Calculated properties

DFT-LDA gives MgZnAl4O8 (F-43m) a transverse speed of sound in a polycrystal of 5.044 km/s and an elastic Debye temperature of 799.0 K.